First-principles data

hybrid DFT (HSE06) gives CdCu2GeSe3Te (space group Cm, #8) a volume of 24.7 Å³ per atom.
DFT (PBEsol) gives Ga3As2Sb (space group P31m) a volume of 24.6 Å³ per atom.
DFT (PBEsol) gives Pd3W (space group I4/mmm, #139) (uniaxially strained by -1% along [110]) a volume of 14.5 Å³ per atom.
DFT (PBEsol) predicts that Mg4IrAuSn2 (space group P-6m2) has a volume of 19.8 Å³ per atom.